Calculated properties

According to MS0, AgPdAu6 [I4/mmm] (remark: doubtful) has a mean density of states in a window of roughly ±0.2 eV centred on EF of 0.319 states/eV per atom. At the rVV10 level, Ti2SnSe6 [P-3m1] shows an E_form of -0.79 eV atom⁻¹. According to PBEsol, WRuNi2 [I-4m2] has an intrinsic resistivity at 300 K of 20.4 μΩ-cm. At the r2SCAN level, BaAl2O4 [Ama2] ((001) plane strained biaxially by +1%) shows a min. optical phonon freq. at Γ (imag. as negative) of 37.09 cm-1, an average high-frequency dielectric constant of 2.864 and a long-wavelength index of refraction (isotropic average) of 1.692. Experimentally, unstrained BaAl2O4 (P63) has a refractive index of 1.683 (at 589 nm). According to PBEsol, NbCuZn [P-6m2] has an E_form of 0.01 eV atom⁻¹. According to PBEsol, Ta4CP [C2/m] has a min. optical phonon freq. at Γ (imag. as negative) of 97.81 cm-1. At the HSE06 level, Mo3SSe3Te2 [P3m1] (on the lattice of Zr3SSe3Te2) shows a computed energy gap of 0.00 eV. At the GLLB-SC level, MgCd2S2Se [I-4m2] shows a computed energy gap of 2.72 eV.